Compound  System  Functional  Remark  Result
gas-phase reaction SiFI3 → SiFI + I2  -  optB88-vdW//PBE0-D3(BJ)  not checked against measurements  heat of reaction, ΔH, at 298 K 248.2 kJ mol⁻¹
a 3-atom Sb cluster on α-cristobalite SiO2(101) with 4.9 single silanols per nm²  unreacted with the surface  rev-vdW-DF2  the same calculation in r2SCAN+rVV10 missed its lab check; the flat form isn't level  energy of the heaped or upright form less the flat-lying form 0.08 eV
amorphous InGaZnO4 (cooled at 3 K/ps)  In atom (bonded to 5 O at 2.08 to 2.21 Å), defect-free, quenched sample 7  DFT-r2SCAN  such values missed their lab check, which had only other elements; a learned potential made the glass  ¹¹⁵In C_Q -140 MHz; electric field gradient asymmetry parameter 0.71
Co at the coincidence interface of Mo(110) with β-Si3N4(0001)  one solute atom per 1.05 nm², matched at 15:2 surface cells, rotated by 19.5°, Si3N4 strained by 3.6% and 1.5%  DFT-r2SCAN  this method missed its lab check; an idealized interface, with no sites tried inside the Si3N4  Rice-Wang strengthening energy per solute atom (positive = strengthening, negative = embrittling), solute remaining on the Mo surface 0.73 eV; Δ(2γ_int), solute on the Mo fracture surface 0.11 J m-2
the reaction SiHN(CH3)2* → N(CH3)2* + SiH* on Si-terminated C49-TiSi2(021) (axes a < c < b)  -  rev-vdW-DF2  not checked against measurements  reaction energy with each species adsorbed separately -0.45 eV
the gas-phase protolysis IrCl(CO)3 + CH3OH → Ir(CH3O)(CO)3 + HCl  -  PW6B95-D3(BJ)//ωB97X-D3(BJ)  the same calculation in ωB97M-V missed its lab check on transition metals' reaction enthalpies  reaction enthalpy ΔHr (298 K) 92.2 kJ mol⁻¹
wurtzite Al0.75Sc0.25N with 8.33% B on the cation sublattice  (0001) epitaxial film, +3% biaxial strain, alloy modeled by one Al32Sc12B4N48 SQS, polarization reversal of 48 formula units along the lowest path found without constraints  HSE06 on r²SCAN+rVV10 geometries  -  computed band gap (at the transition state) 3.6 eV
the first intermediate in the aqueous cleavage of the Si-N bond of Si(NHSiH3)(NH2)2-NHSiH3 (a cluster model of silicon nitride) by water (helped by H3PO4)  3 further explicit waters, etchant at 1 mol/L, associative path; at this point: adduct  B3LYP-D4/C-PCM  -  length of the Si–N bond to the leaving group 1.730 Å; silicon–oxygen distance in the new bond 1.918 Å; angle between the newly formed bond and the leaving-group bond 93 degrees